compound & space group & system & method & result \\
\hline
Tc$_{2}$Co$_{2}$MgO$_{8}$ & No. 44 & - & Boltzmann equation in r²SCAN+U & off-diagonal share of the phonon thermal conductivity at 300 K in an r2SCAN+U BTE calculation 0.63 %; average frequency-normalised phonon broadening at 300 K from r2SCAN+U Boltzmann transport calculations 0.61 % \\
K$_{2}$Te$_{3}$ & No. 62 & temperature: 600, bands: hse06, carriers: electrons, doping: 19 & phonons at Γ and the response to a field (r²SCAN+rVV10) & static dielectric constant ε$_{s}$ (AMSET input) 14.5; effective phonon energy for polar optical scattering 16 meV \\